Simulation summary

crystal & space group & case & method & remark & result & experiment \\
\hline
PbCd4S3Se2 & C2/m & Mn substituting for Cd (next to 3 S and 3 Se), 1 in 12 & DD-r2SCANH & - & total magnetic moment per cell 5 μ_B; largest atomic spin magnetic moment 4.595 μ_B & - \\
Mn$_{3}$Fe$_{4}$Pd$_{3}$Ni$_{4}$ & P4mm, No. 99 & - & optB88-vdW & - & average DOS within approximately ±0.4 eV of the Fermi level 0.993 states/eV per atom; spin polarization near E$_{F}$ -38.06 %; largest atomic spin magnetic moment 3.575 μ_B & - \\
FrAuSe & Cmcm & - & PET-MAD-S 1.6 (machine-learned potential) & doubtful: it relaxed to a cell whose proportions differ from the given one's by over 8% & bulk modulus 12 GPa & - \\
Nb5Ga3 & I4/mcm & (101) surface, 4.5 Å film & PBEsol & - & E$_{surf}$ 2.17 J/m² & - \\
MnFe$_{2}$Co & - & thin (11-20)-oriented layer, around 7 angstroms thick, outermost manganese swapped out for palladium & PBEsol & doubtful & average DOS within approximately ±0.2 eV of the Fermi level 1.234 states/eV per atom; spin polarization near E$_{F}$ -10.65 %; largest atomic spin magnetic moment 2.755 μ_B & - \\
HfPtNi$_{4}$ & F-43m, No. 216 & Au on the Pt site, 1 out of 4 & AM05 & - & average DOS within approximately ±0.4 eV of the Fermi level 1.097 states/eV per atom & - \\
NiCuAl$_{2}$ & Cm, No. 8 & neutral Al vacancy (next to 9 Al and 3 Ni), 36-atom simulation cell & PBEsol & - & average DOS within approximately ±0.4 eV of the Fermi level 0.553 states/eV per atom & - \\
Ti5Al2CN2 & R-3m & neutral C vacancy, 40-atom cell & HISS & - & average DOS within approximately ±0.4 eV of the Fermi level 0.364 states/eV per atom & - \\
NbPd$_{2}$(100) slab & I4/mmm, No. 139 & thickness t = 10.0 Å & r2SCAN & - & E$_{surf}$ 2.52 J/m² & - \\
Hf$_{2}$TaSe$_{3}$Te$_{3}$ & Cm, No. 8 & nanosheet, 1L nanosheet & LDA & doubtful: it includes the strain energy of another functional's geometry & E$_{form}$ -0.80 eV/atom & - \\
CrSiTe$_{3}$ & R-3, No. 148 & - & r2SCAN+D3(BJ) & - & a 6.796 Å; c 20.77 Å & a = 6.747 Å (hexagonal) \\
VTe$_{5}$ & - & nanosheet & LDA & - & workfunction 4.69 eV & - \\
YCu$_{3}$P$_{2}$(11-20) slab & P-3m1, No. 164 & thickness t = 3.9 Å & r2SCAN+rVV10 & - & electron affinity (EA) 4.03 eV & - \\
CoPt$_{4}$Ni(110) slab & P4/mmm, No. 123 & thickness t = 3.8 Å & HSE06 & - & computed band gap 0.00 eV & - \\
Mg$_{3}$ZrCu$_{4}$(10-10) slab & R-3m, No. 166 & thickness t = 5.1 Å & r2SCAN & - & average nearest-neighbor distance 2.588 Å; min. internuclear distance 2.456 Å & - \\
TiTa$_{2}$W$_{8}$ & - & thin (001)-oriented layer, film thickness ~14 Å, plane indexed on the ordered lattice & r2SCAN & - & average DOS within approximately ±0.2 eV of the Fermi level 0.703 states/eV per atom & - \\
CaPb$_{2}$Te$_{3}$ & P-3m1, No. 164 & - & SOGGA & - & m$_{e}$* 0.16 m_0 & - \\
La$_{3}$PSe$_{2}$ & P-3m1, No. 164 & neutral Se vacancy, relative to the pure elements, supercell of 24 atoms & vdW-DF2 & - & ΔE$_{f}$ 4.70 eV & - \\
CoNi$_{4}$(100) slab & C2/m, No. 12 & thickness t = 7.1 Å & MACE-MPA-0 (machine-learned potential) & - & E$_{surf}$ 2.73 J/m² & - \\
Mg$_{3}$La$_{4}$Ge & P4/mmm, No. 123 & - & SG4 & - & average DOS within approximately ±0.4 eV of the Fermi level 0.949 states/eV per atom & - \\
SnS(001) slab & P4/nmm, No. 129 & thickness t = 11.5 Å & LDA & - & electron affinity (EA) 3.62 eV & SnS (Pnma): electron affinity 3.65 eV (single crystal, 300 K, XPS and IPES) \\
Zr2TiIr2In3 & Amm2 & Ta substituting for Zr, 1 in 6 & optB88-vdW & doubtful: it includes the strain energy of another functional's geometry & ΔE$_{sub}$ 1.26 eV & - \\
RaMnTeO$_{6}$ & P312, No. 149 & neutral native Mn interstitial, 27-atom simulation cell & PBEsol+U & - & total magnetic moment per cell 16 μ_B; largest atomic spin magnetic moment 4.520 μ_B & - \\
Ba$_{4}$Mg$_{3}$(101) slab & I4/mmm, No. 139 & thickness t = 12.5 Å & PBEsol & - & E$_{surf}$ 0.54 J/m² & - \\